[DFT-r2SCAN] Cu7Al6(10-11) slab (R-3m, rhombohedral), 8.3 Å thin film: D(E) averaged from about 0.2 eV below to about 0.2 eV above EF = 0.336 states/eV per atom
[BLYP] Sc4IrCoNi2 (R-3m), (11-20) surface, 8.9 Å film: D(E) averaged from about 0.2 eV below to about 0.2 eV above EF = 0.654 states/eV per atom
[r2SCAN+SOC] RhBi4 (P4/nbm), (110) surface, 6.6 Å film: D(E) averaged from about 0.2 eV below to about 0.2 eV above EF = 0.522 states/eV per atom
[DFT-HSE06] Sc5RhIn4(101) slab (P4/mmm, tetragonal), 12.5 Å thin film: D(E) averaged from about 0.2 eV below to about 0.2 eV above EF = 0.412 states/eV per atom, maximum atom-resolved spin moment = 0.519 μ_B
[DFT-PBEsol] Ba3MnN3(0001) slab (P6_3/m, hexagonal), 5.4 Å thin film: D(E) averaged from about 0.2 eV below to about 0.2 eV above EF = 0.667 states/eV per atom, spin polarization P close to the Fermi level = 61.77 %, maximum atom-resolved spin moment = 0.373 μ_B
[optB88-vdW] MgLaPdAg (R3m), (11-20) surface, 9.3 Å film: D(E) averaged from about 0.2 eV below to about 0.2 eV above EF = 0.632 states/eV per atom
[WC] Fe4Zn3, (001) film, approximately 10 Å thick, {100} in cubic notation, with silver replacing the outermost zinc: D(E) averaged from about 0.2 eV below to about 0.2 eV above EF = 0.854 states/eV per atom, spin polarization P close to the Fermi level = -32.46 %, maximum atom-resolved spin moment = 2.505 μ_B
[optB88-vdW] ZrNbGa(100) slab (P4/nmm, tetragonal), 9.6 Å thin film: D(E) averaged from about 0.2 eV below to about 0.2 eV above EF = 0.965 states/eV per atom
[DFT-PBEsol] Zr3VIn2C2(11-20) slab (P3m1, trigonal), 8.1 Å thin film: D(E) averaged from about 0.2 eV below to about 0.2 eV above EF = 0.699 states/eV per atom
[DFT-PBEsol] Ti4CrAlC2 (P-6m2, hexagonal): D(E) averaged from about 0.2 eV below to about 0.2 eV above EF = 0.504 states/eV per atom, spin polarization P close to the Fermi level = 33.75 %, polycrystalline shear modulus in the Voigt-Reuss-Hill approximation = 93.84 GPa, Young's modulus E in the Hill approximation = 231.7 GPa, second-order elastic constant C11 = 311.0 GPa, second-order elastic constant C12 = 81.48 GPa
[DFT-HSE06] Pd2AgCu3(101) slab (P4/mmm, tetragonal), 11.4 Å thin film: D(E) averaged from about 0.2 eV below to about 0.2 eV above EF = 0.195 states/eV per atom
[DFT-PBEsol] La2AgSi2(010) slab (C2/m, monoclinic), 8.9 Å thin film: D(E) averaged from about 0.2 eV below to about 0.2 eV above EF = 0.863 states/eV per atom
[DFT-PBEsol] Ta5Au (Cmmm, orthorhombic): D(E) averaged from about 0.2 eV below to about 0.2 eV above EF = 0.904 states/eV per atom, polycrystalline shear modulus in the Voigt-Reuss-Hill approximation = 65.72 GPa, Young's modulus E in the Hill approximation = 178.9 GPa, Poisson's ratio (Hill) = 0.361, longitudinal wave velocity of the polycrystalline aggregate = 4.156 km s⁻¹, polycrystalline shear wave velocity = 1.939 km s⁻¹
[HISS] Rh4Pt5Zn(101) slab (P4/mmm, tetragonal), 10.8 Å thin film: D(E) averaged from about 0.2 eV below to about 0.2 eV above EF = 0.771 states/eV per atom
[EV93] MgLaRhGe2 (I-4m2), (100) surface, 6.2 Å film: D(E) averaged from about 0.2 eV below to about 0.2 eV above EF = 0.719 states/eV per atom
[DFT-HSE06] Ca3NiAl3Si2 (P-62m) (remark: doubtful): D(E) averaged from about 0.2 eV below to about 0.2 eV above EF = 0.345 states/eV per atom
[DFT-HSE06] Au2SiTe4, (101) film, slab thickness of about 10 Å, indexed in the ordered cell, Te atoms nearest the surface replaced with Se: D(E) averaged from about 0.2 eV below to about 0.2 eV above EF = 0.432 states/eV per atom
[DFT-r2SCAN] Ni4Au2Si7 (C2/m), (001) surface, 7.5 Å film: D(E) averaged from about 0.2 eV below to about 0.2 eV above EF = 0.461 states/eV per atom
[MGGAC] Co3Ga (I4/mmm, tetragonal): D(E) averaged from about 0.2 eV below to about 0.2 eV above EF = 0.534 states/eV per atom, average electron speed at the Fermi level = 3.580 10⁵ m/s, spin polarization P close to the Fermi level = -34.98 %, maximum atom-resolved spin moment = 1.663 μ_B
[DFT-r2SCAN] Sc2InN(001) slab (Cmcm, orthorhombic), 9.0 Å thin film: D(E) averaged from about 0.2 eV below to about 0.2 eV above EF = 0.528 states/eV per atom
[DFT-PBEsol] CoPt5Cu4 (P4/mmm), (101) surface, 10.8 Å film (remark: doubtful: the cells may differ in a second way, such as a distortion that only some of them made, so their differences needn't come from the stated change): D(E) averaged from about 0.2 eV below to about 0.2 eV above EF = 0.965 states/eV per atom, spin polarization P close to the Fermi level = -20.44 %, maximum atom-resolved spin moment = 2.034 μ_B
[DFT-HSE06] HfZrTa2Si2, (100) film, ~8 Å thick, outermost Ta replaced by Ti: D(E) averaged from about 0.2 eV below to about 0.2 eV above EF = 0.693 states/eV per atom
[DFT-HSE06] LaRuAsO(100) slab (P4/nmm, tetragonal), 8.2 Å thin film: D(E) averaged from about 0.2 eV below to about 0.2 eV above EF = 0.237 states/eV per atom
[DFT-HSE06] Fe4Ni5, (100) film, about 11 Å thick ({110} on the underlying cubic axes), with Ru for the outermost Fe: D(E) averaged from about 0.2 eV below to about 0.2 eV above EF = 0.287 states/eV per atom, spin polarization P close to the Fermi level = -16.95 %, maximum atom-resolved spin moment = 3.348 μ_B
[DFT-r2SCAN] MnGaSn, (001) film, ~12 Å thick, outermost Sn replaced by In: D(E) averaged from about 0.2 eV below to about 0.2 eV above EF = 0.480 states/eV per atom, spin polarization P close to the Fermi level = 13.30 %, maximum atom-resolved spin moment = 3.215 μ_B
[DFT-PBEsol] Au4Si(110) slab (I-42m, tetragonal), 15.9 Å thin film: D(E) averaged from about 0.2 eV below to about 0.2 eV above EF = 0.159 states/eV per atom
[vdW-DF-C09] Zr2AgIn (P4/mmm), (110) surface, 4.4 Å film: D(E) averaged from about 0.2 eV below to about 0.2 eV above EF = 1.608 states/eV per atom
[OFR2] CaZn2Al2 (P4/nmm, tetragonal) (remark: doubtful): D(E) averaged from about 0.2 eV below to about 0.2 eV above EF = 0.327 states/eV per atom
[BEEF-vdW] Ti2VSn, (110) film, about 12 Å thick (on the ordered crystal's own axes), with Ge for the outermost Sn (remark: doubtful: the cells may be in different spin or electronic states, so their differences needn't come from the stated change): D(E) averaged from about 0.2 eV below to about 0.2 eV above EF = 0.918 states/eV per atom
[SOGGA] ScPdGa(001) slab (Pnma, orthorhombic), 15.0 Å thin film: D(E) averaged from about 0.2 eV below to about 0.2 eV above EF = 0.746 states/eV per atom
[SOGGA] Ga7Al3 (C2/m, monoclinic): D(E) averaged from about 0.2 eV below to about 0.2 eV above EF = 0.369 states/eV per atom
[DFT-HSE06] Ir3PtAl4(110) slab (P4/mmm, tetragonal), 8.2 Å thin film: D(E) averaged from about 0.2 eV below to about 0.2 eV above EF = 0.355 states/eV per atom